Simulation summary

Q: What does SevenNet-0 (machine-learned potential) give for AgNi2GaF8(100) (space group Cmmm, no. 65) (10.0 Å film)?
A: The specific surface energy is 0.49 J m-2.

Q: What does HSEsol give for Rh2In3(0001) (space group P-3m1, no. 164) (21.9 Å film) (remark: doubtful: it includes the strain energy of another functional's geometry)?
A: The specific surface energy is 1.11 J m-2.